Simulation summary

Formula	Symmetry	System	Method	Remark	Result
TaSi2	P6222	Ir on Si's site	optB86b-vdW on r2SCAN geometries	not checked against measurements	heat of solution of iridium (references: bulk Ir and bulk Si) 0.88 eV
hexagonal Hf	P63/mmc, #194	substitutional Zr (Zr_Hf)	RPBE on r2SCAN geometries	not checked against measurements	Zr defect formation energy (reference: elemental bulk Zr) 0.00 eV
an extra Li atom in amorphous Ti35Al15N50	-	relaxed from the largest voids, mean over sites	RPBE on r2SCAN geometries	not checked against measurements; a learned potential made the glass	solution energy with respect to elemental bulk Li -0.42 eV
cubic RuAl	Pm-3m, #221	substitutional Ir impurity at the Al site (Ir_Al), chemical potentials bounded by the elemental phases or spontaneous vacancy formation, competing compounds not considered	r2SCAN	not checked against measurements	defect formation energy of dissolved Ir, Ru-rich chemical potentials, bulk Ir reference 0.63 eV; defect formation energy of dissolved Ir, Al-rich chemical potentials, bulk Ir reference 2.06 eV
orthorhombic Ni2Si	Pnma, #62	interstitial Li atom (Li_i)	RPBE on r2SCAN geometries	not checked against measurements	Li defect formation energy (reference: elemental bulk Li) 2.50 eV
cubic CoSi2	Fm-3m, #225	substitutional Fe impurity at the Co site (Fe_Co)	optB86b-vdW on r2SCAN geometries	not checked against measurements	heat of solution of iron (references: bulk Fe and bulk Co) 0.61 eV
orthorhombic RhSi	Pnma, #62	substitutional Au impurity at the Si site (Au_Si), chemical potentials bounded by the elemental phases or spontaneous vacancy formation, competing compounds not considered	PBEsol on r2SCAN geometries	not checked against measurements	defect formation energy of dissolved Au, Rh-rich chemical potentials, bulk Au reference 1.60 eV; defect formation energy of dissolved Au, Si-rich chemical potentials, bulk Au reference 3.37 eV
trigonal W2C	P-31m, #162	interstitial Au atom (Au_i)	optB86b-vdW on r2SCAN geometries	not checked against measurements	Au defect formation energy (reference: elemental bulk Au) 5.75 eV
an extra W atom in amorphous SiO2	-	charge 0, mean over cells' lowest sites	DD-PBE0 on r2SCAN geometries	not checked against measurements; a learned potential made the glass; this method may prefer other sites	incorporation energy relative to an isolated W atom -1.24 eV
hexagonal ZrB2	P6/mmm, #191	substitutional Na impurity at the Zr site (Na_Zr), chemical potentials bounded by the elemental phases or spontaneous vacancy formation, competing compounds not considered	optB86b-vdW on r2SCAN geometries	not checked against measurements; may not be converged with the cell's size	defect formation energy of dissolved Na, Zr-rich chemical potentials, bulk Na reference 4.29 eV; defect formation energy of dissolved Na, B-rich chemical potentials, bulk Na reference 1.13 eV
nickel interstitial in amorphous Al3O3N	-	in charge state +1, E_F = (E_VBM + E_CBM)/2, averaged over the most favourable site per cell	PBEsol on r2SCAN geometries	not checked against measurements; a learned potential made the glass; the glass settled further in some cells	solution energy with respect to elemental bulk Ni 2.03 eV; incorporation energy relative to an isolated Ni atom -3.43 eV
orthorhombic MoN	Pnma, #62	interstitial Cr atom (Cr_i)	PBEsol on r2SCAN geometries	not checked against measurements; the perfect host can distort, which makes this less sure	Cr defect formation energy (reference: elemental bulk Cr) 4.03 eV